Computed values

| formula | space group | system | functional | density of states within about 0.4 eV of the Fermi energy [states/eV per atom] |
|---|---|---|---|---|
| HfZr2 | P6/mmm | neutral point defect Zr_Hf, 36-atom cell | hybrid DFT (HSE06) | 0.620 |
| SrAg6Sn2 | P4/mmm | - | GAM | 0.330 |